First-principles data

- gaseous CoCl2(thf)⁺, quintet, cation of: dichloro(tetrahydrofuran)cobalt: r2SCAN-D4//ωB97X-D3(BJ) (remark: the triplet is spin-contaminated, so the true gap may differ much) spin-state splitting E_triplet − E_quintet (no ZPE) 1.13 eV
- gaseous Co(NH2)(iPr-amd)⁺, quintet, cation of: amido(N,N'-diisopropylacetamidinato)cobalt: r2SCAN-D4//ωB97X-D3(BJ) (remark: the triplet is spin-contaminated, so the true gap may differ much; a ground state's spin is unsure) spin-state splitting E_triplet − E_quintet (no ZPE) 0.19 eV